First-principles data

RuNiAl12 in Amm2, neutral Al vacancy (next to 10 Al and 1 Ru), 42-atom cell
functional: r2SCAN
average outward relaxation of the first-neighbor shell around the defect: -0.115 Å
maximum change in position of a host atom: 0.393 Å

trigonal Au<sub>2</sub>Zn<sub>3</sub> in P-3m1, (10-10) surface, d<sub>slab</sub> = 11.1 Å
functional: HSE06
remark: doubtful: it includes the strain energy of another functional's geometry
surface energy per unit area: 1.09 J/m2

hexagonal SnO<sub>2</sub> in P6<sub>2</sub>22
functional: MACE-MPA-0 (machine-learned potential)
heat of formation: -1.44 eV/atom
experiment: SnO2 (tetragonal, P42/mnm): formation enthalpy = -580.7 kJ/mol (298 K)

orthorhombic Ag<sub>2</sub>SnTe<sub>3</sub> in Fdd2, (010) surface, d<sub>slab</sub> = 20.3 Å
functional: HSE06
remark: doubtful: it includes the strain energy of another functional's geometry
surface energy per unit area: 0.27 J/m2

scheelite-type RbReO<sub>4</sub>, substitutional Tc impurity at the Re site (Tc<sub>Re</sub>), 1/8 substitution
functional: HSE06
calculated largest gap near E<sub>F</sub>: 5.431 eV
calculated E<sub>LUMO</sub> − E<sub>HOMO</sub>: 5.431 eV

tetragonal ordered Cd<sub>0.5</sub>Hg<sub>0.25</sub>Zn<sub>0.25</sub>S in P-4m2, substitutional P impurity at the S site (P<sub>S</sub>) (next to 2 Cd and 2 Hg), 1/16 substitution
functional: HSE06
remark: doubtful: differences from other cells or methods may come from unequal k-meshes, smearings or other settings
calculated largest gap near E<sub>F</sub>: 0.988 eV
net μ<sub>spin</sub> per cell: 1 μB
maximum site-projected spin moment: 0.232 μB

Ba2SbAs3P2 in P1
functional: PBEsol
remark: doubtful: the gap is so narrow that the bands may be crossed or inverted
calculated band gap E<sub>g</sub>: 0.05 eV

tetragonal Ti<sub>2</sub>ZnAl in P4/mmm, neutral Ti on the Zn site (Ti<sub>Zn</sub>), supercell of 32 atoms
functional: HSE06
D(E) averaged from about 0.4 eV below to about 0.4 eV above E<sub>F</sub>: 0.701 states/eV per atom

GaAl4As4Sb in I-4m2
functional: PET-MAD-S 1.6+D3(BJ) (machine-learned potential)
heat of formation: -0.47 eV/atom

hexagonal LaCu<sub>3</sub>Ge<sub>2</sub> in P6<sub>3</sub>/mmc, (10-10) surface, d<sub>slab</sub> = 3.5 Å
functional: LDA
remark: doubtful
work function: 4.11 eV

tetragonal Y<sub>2</sub>Pt<sub>4</sub>Al<sub>3</sub>Ge in P-4m2, neutral interstitial Ge (Ge<sub>i</sub>), supercell of 30 atoms
functional: HSE06
D(E) averaged from about 0.4 eV below to about 0.4 eV above E<sub>F</sub>: 0.366 states/eV per atom

orthorhombic Sr<sub>2</sub>La<sub>2</sub>O<sub>5</sub> in Cmce
functional: r2SCAN
heat of formation: -3.31 eV/atom

rhombohedral ordered ZnS<sub>0.2</sub>Se<sub>0.6</sub>Te<sub>0.2</sub> in R3m, substitutional Br impurity at the S site (Br<sub>S</sub>), 1/4 substitution
functional: HSE06
remark: doubtful: it includes the strain energy of another functional's geometry
substitutional energy: 1.70 eV

tetragonal ordered InP<sub>0.25</sub>As<sub>0.25</sub>Sb<sub>0.5</sub> in P-4m2, substitutional Sn impurity at the Sb site (Sn<sub>Sb</sub>), 1/8 substitution
functional: MS0
remark: doubtful: it includes the strain energy of another functional's geometry
substitutional energy: 0.69 eV

Fr3KCl4 in Cmmm
functional: PET-MAD-S 1.6+D3(BJ) (machine-learned potential)
mean atomic volume: 40.9 A^3/atom

orthorhombic PdGeS<sub>3</sub> in Cmc2<sub>1</sub>, nanosheet, 1L
functional: r²SCAN+rVV10
ionization potential: 5.76 eV